Computed values

RbTlNpF$_6$ [P$\bar{3}$1c]
functional: DFT (r2SCAN)
volume: 21.0 Å³ per atom

DyZn$_{12}$ [I4/mmm]
functional: DFT (r2SCAN)
volume: 15.1 Å³ per atom

HfZr2Ni4Bi2Sb2 [I-42m]
functional: DFT (r2SCAN)
volume: 20.6 Å³ per atom

C16H12N2O [P1]
functional: r2SCAN+rVV10
volume: 10.3 Å³ per atom